Simulation summary

| formula | symmetry | system | functional | remark | result |
|---|---|---|---|---|---|
| HfTiO₄ (hafnium titanium oxide) | Pmn2₁ | [001]–[010] shear strain: +1.12% | DFT (LDA) | doubtful | hole effective mass (harmonic mean over directions) 3.930 m_e |
| LaKSiS₄ | P2₁/m | under uniaxial strain of -1% in the [100] direction | BLYP+D3(BJ) | doubtful | hole effective mass (harmonic mean over directions) 0.739 m_e |
| ilmenite NaSbO3 | R-3 | - | DFT (LDA) | doubtful | hole effective mass (harmonic mean over directions) 4.524 m_e |
| BiCs₃SbI₉ | P3m1 | - | DFT-PBEsol | - | hole effective mass (harmonic mean over directions) 1.112 m_e |
| Hf3ZrSe8 | P-42m | - | mBJ | doubtful | hole effective mass (harmonic mean over directions) 0.409 m_e |
| MgCd₂HgTe₄ (magnesium cadmium mercury telluride) | Pm | - | DFT (LDA) | - | hole effective mass (harmonic mean over directions) 0.133 m_e |
| Al₂MgSiO₆ | P6̄m2 | - | vdW-DF-C09 | doubtful | hole effective mass (harmonic mean over directions) 7.518 m_e |
| NaLi2Bi3S6 | C2/m | - | DFT-PBEsol | doubtful | hole effective mass (harmonic mean over directions) 1.157 m_e |
| GaB3N3As | Cm | at 4 GPa | DFT (LDA) | doubtful | hole effective mass (harmonic mean over directions) 0.391 m_e |
| HfTiZr₂O₈ (hafnium titanium zirconium oxide) | P4̄2m | under uniaxial strain of +1.5% in the [001] direction | DFT-r2SCAN | doubtful | hole effective mass (harmonic mean over directions) 2.721 m_e |
| Cs₂YAgCl₆ (cesium yttrium silver chloride) | Fm3̄m | under biaxial strain of +1% in the (001) plane | DFT-PBEsol | - | hole effective mass (harmonic mean over directions) 0.826 m_e; strain energy 0.627 meV per atom; ⟨σ_∥⟩ (tension positive) 0.395 GPa |
| HfZrO₄ (hafnium zirconium oxide) | Pc | under biaxial strain of -1.6% in the (001) plane | DFT-r2SCAN | - | hole effective mass (harmonic mean over directions) 2.133 m_e; strain energy 8.336 meV per atom; ⟨σ_∥⟩ (tension positive) -7.061 GPa |
| Pb₂SnTiO₆ (lead tin titanium oxide) | Imm2 | - | DFT-PBEsol | - | hole effective mass (harmonic mean over directions) 0.629 m_e |
| Rb₃NbSe₄ (rubidium niobium selenide) | I4̄2m | 1.5 GPa | revTPSS | - | hole effective mass (harmonic mean over directions) 2.501 m_e |
| TaVO5 | Pm | at 3 GPa | DFT (LDA) | - | hole effective mass (harmonic mean over directions) 1.777 m_e |
| Ga₂Al₃As₅ (gallium aluminum arsenide) | I4̄m2 | under biaxial strain of +1.6% in the (001) plane | revPBE+D3(BJ) | - | hole effective mass (harmonic mean over directions) 0.196 m_e; strain energy 3.934 meV per atom; ⟨σ_∥⟩ (tension positive) 1.728 GPa |
| GeSi3O8 | P2/m | +1% biaxial strain in the (001) plane | DFT (LDA) | - | hole effective mass (harmonic mean over directions) 1.271 m_e |
| Sc2InAlN4 | R-3m | +1.2% biaxial strain in the (0001) plane | DFT-PBEsol | - | hole effective mass (harmonic mean over directions) 0.643 m_e; strain energy 4.473 meV per atom; ⟨σ_∥⟩ (tension positive) 5.628 GPa |
| Li₂AlInTe₄ (lithium aluminum indium telluride) | I4̄ | - | DFT-r2SCAN | - | hole effective mass (harmonic mean over directions) 0.491 m_e |
| Na₂GeS₃ | Cmc2₁ | - | rSCAN | - | hole effective mass (harmonic mean over directions) 1.349 m_e |
| GeSiC₂ | P3m1 | - | DFT-PBEsol | - | hole effective mass (harmonic mean over directions) 0.536 m_e; polycrystalline shear modulus in the Voigt-Reuss-Hill approximation 168.2 GPa; VRH Young's modulus 395.8 GPa; C11 450.8 GPa; C12 104.9 GPa |
| InGaN₂ (indium gallium nitride) | P3m1 | [0001]–[11̄00] shear strain: +1.2% | DFT (LDA) | - | hole effective mass (harmonic mean over directions) 0.197 m_e; strain energy 0.374 meV per atom; shearing stress 0.751 GPa |
| Cd₅SeTe₄ | R3m | - | r²SCAN+rVV10 | - | hole effective mass (harmonic mean over directions) 0.212 m_e |
| monoclinic NbAlO₄ | - | in the GaNbO₄ lattice | DFT-PBEsol | - | hole effective mass (harmonic mean over directions) 3.264 m_e |